Q: What does TASK on r²SCAN geometries give for cubic SiC (3C, F-43m) with 3.7% of the silicon atoms replaced by indium (1.8×10²¹ cm⁻³) (neutral dopants in a periodic supercell, undoped r2SCAN lattice parameters, without SOC) (remark: not checked against measurements; its carriers are neither clearly free nor bound)?
A: The conduction-band shift ΔE_c relative to the undoped crystal, aligned at the host cores is 0.117 eV, the fraction of spectral weight preserved at the conduction band edge is 96 %, the atom-projected weight of In at the conduction band edge E_C is 3.7 % and the exchange splitting of the conduction band minimum (minority minus majority spin) is 0.003 eV.

Q: What does HSE06 on r²SCAN geometries give for cubic SiC (3C, F-43m) with 6.25% of the silicon atoms replaced by indium (3.0×10²¹ cm⁻³) (neutral dopants in a periodic supercell, undoped r2SCAN lattice parameters, without SOC) (remark: not checked against measurements; its carriers are neither clearly free nor bound)?
A: The conduction-band shift ΔE_c relative to the undoped crystal, aligned at the host cores is 0.212 eV, the fraction of spectral weight preserved at the conduction band edge is 93 % and the atom-projected weight of In at the conduction band edge E_C is 6.3 %.

Q: What does LAK on r²SCAN geometries give for Cd-doped GaN (P63mc, 2.78% of Ga sites substituted, 1.2×10²¹ cm⁻³) (neutral dopants in a periodic supercell, undoped r2SCAN lattice parameters, without SOC) (remark: not checked against measurements; its carriers are neither clearly free nor bound)?
A: The conduction-band shift ΔE_c relative to the undoped crystal, aligned at the host cores is 0.026 eV, the fraction of spectral weight preserved at the conduction band edge is 99 %, the atom-projected weight of Cd at the conduction band edge E_C is 1.6 % and the exchange splitting of the conduction band minimum (minority minus majority spin) is 0.021 eV.

Q: What does HSE06 on r²SCAN geometries give for 4H-SiC (P63mc) with Ga on 6.25% of the Si sites (3.0×10²¹ cm⁻³) (periodic array of neutral dopants, site beside 4 C (hexagonal), at the undoped r2SCAN lattice, site symmetry 3m, no spin-orbit coupling) (remark: not checked against measurements; another form is close in energy, and other methods may prefer it; its carriers are neither clearly free nor bound)?
A: The conduction-band shift ΔE_c relative to the undoped crystal, aligned at the host cores is 0.183 eV, the fraction of spectral weight preserved at the conduction band edge is 96 %, the atom-projected weight of Ga at the conduction band edge E_C is 2.6 % and the exchange splitting of the conduction band minimum (minority minus majority spin) is 0.019 eV.